Simulation summary

## gallium(III) arsenide (GaAs), uniaxially strained by +3% along [001]
GW (G₀W₀@PBEsol) results
calculated lowest direct bandgap: 1.001 eV
measured: unstrained GaAs (cubic, F-43m): band gap = 1.42 eV (direct)

## zinc-blende ZnS, P = 2.5 GPa
HSE06@PBE results
calculated lowest direct bandgap: 3.576 eV
measured: ZnS (sphalerite, F-43m) at ambient pressure: band gap = 3.6 eV

## zinc(II) selenide (ZnSe)
rev-vdW-DF2 results
calculated lowest direct bandgap: 1.044 eV
measured: band gap = 2.7 eV (zincblende, 298 K)

## NaCl-type cesium fluoride
DFT-LDA results
calculated lowest direct bandgap: 5.354 eV

## cristobalite-type boron phosphate
r²SCAN results
calculated lowest direct bandgap: 8.382 eV

## rorisite (CaFCl) (space group P4/nmm)
GW (G₀W₀@PBE) results
calculated lowest direct bandgap: 9.037 eV

## elpasolite cesium sodium yttrium fluoride (space group Fm-3m, no. 225)
HSE06@PBE results
calculated lowest direct bandgap: 9.378 eV

## rock-salt barium sulphide, P = 1.5 GPa
PBEsol+D3(BJ) results
calculated lowest direct bandgap: 1.925 eV
measured: BaS (NaCl structure, Fm-3m) at ambient pressure: smallest direct gap = 3.94 eV (2 K, at X)